ωB97M-V/SMD//B3LYP-D4 with no outer waters run on [Cu(C₂H₃O₂)(H₂O)₅]⁺(aq), octahedral, doublet, ligand bound by 1 carboxyl O; ligand, in any protonation state: acetate finished: Cu–O(carboxyl) Wiberg bond index = 0.26, smallest Cu–O(water) Wiberg bond index (WBI) = 0.06, largest Cu–O(water) Wiberg bond index = 0.19
ωB97M-V/SMD//B3LYP-D4 with no outer waters run on [Cu(C₄H₄O₄)(H₂O)₅] dissolved in water, octahedral, doublet, ligand bound by 1 carboxyl O; ligand, in any protonation state: succinate finished: Cu–O(carboxyl) Wiberg bond index = 0.24, smallest Cu–O(water) Wiberg bond index (WBI) = 0.06, largest Cu–O(water) Wiberg bond index = 0.18
ωB97M-V/SMD//B3LYP-D4 with no outer waters run on [Cu(CHO₂)(H₂O)₅]⁺(aq), octahedral, doublet, ligand bound by 1 carboxyl O; ligand, in any protonation state: formate finished: Cu–O(carboxyl) Wiberg bond index = 0.25, smallest Cu–O(water) Wiberg bond index (WBI) = 0.07, largest Cu–O(water) Wiberg bond index = 0.19